First-principles data

Crystal  Space group  System  Functional  Remark  Magnetic moment per atom [μB/atom]
NiIn  P6/mmm  on the lattice of CuIn  r²SCAN  -  0.00
CoPtH6  R-3  -  HSE  -  0.12
Sr2Cr3As2O2  I-4m2, No. 119  -3% biaxial strain in the (001) plane  HSEsol  -  0.39
RhCo7  Fm-3m  -  DFT-LDA  -  1.47
Fe6ZnSi  P4/mmm, No. 123  on the lattice of Fe6SnSi  r²SCAN  doubtful: it relaxed to a cell whose proportions differ from the given one's by over 8%  1.93
TiFe4Pd  F-43m, No. 216  -  r2SCAN+SOC  doubtful  1.56
Fe2Si (diiron silicide)  P-3m1, No. 164  +1% biaxial strain in the (0001) plane  HISS  -  1.69
YFe2GeSi  I4mm, No. 107  -0.75% biaxial strain in the (001) plane  r2SCAN+SOC  doubtful: the cells may be in different spin or electronic states, so their differences needn't come from the stated change  0.72
CoFBr  P21/m, No. 11  on the lattice of CoFCl  HISS  -  1.00
CaIrPtO6  P312, No. 149  -  r2SCAN+rVV10  -  0.33
V4SeS7  R3m  -  r2SCAN+D3(BJ)  -  0.34
ReAg8  I4/mmm  -  optB86b-vdW+SOC  -  0.16
PtMn  P4/mmm  -  TM  -  0.00
ordered Co3Si0.5Ge0.5  Fm-3m, No. 225  -  r²SCAN  -  1.19
Ba3CaFe2Se9  P3m1, No. 156  -  PBEsol+SOC  not the ground state  0.00
Fe2O5  C2/m, No. 12  -  r²SCAN  not the ground state  0.87
CrMn2Ga  Fm-3m, No. 225  +2.4% biaxial strain in the (001) plane  BLYP  -  0.94
cesium sodium iron chloride double perovskite  -  -  HSE  -  0.50
Lu2Mn3Fe  R-3m, No. 166  -  GGA-PBEsol  -  0.45
BaCoO2  Cmcm, No. 63  -  r2SCAN+rVV10  -  0.25
TiNi6Cd  P4/mmm, No. 123  -  r²SCAN  -  0.17
VSb4  C2/c, No. 15  -  GGA-PBEsol  -  0.14
CrMnCoSi  F-43m, No. 216  -  PBEsol+SOC  doubtful  0.50
VSnS2Se2  P-3m1, No. 164  +2% biaxial strain in the (0001) plane  rVV10  -  0.18